Task: estimate the DFT-LDA result for orthorhombic GaIn2Pt5 [Pbam, no. 55] (remark: doubtful: it includes the strain energy of another functional's geometry).
Answer: energy of mixing from Pt5Ga3 and Pt5In3 in the Pbam structure -4.033 meV/atom